First-principles data

With LDA, we obtain for a two-dimensional structure of CrAsSe4 (biaxial strain ε∥ = -1.5%) an electron work function of 5.5 eV.
Calculations on a two-dimensional structure of Ga2PBr with rSCAN (remark: doubtful) yield an electron work function of 5.5 eV.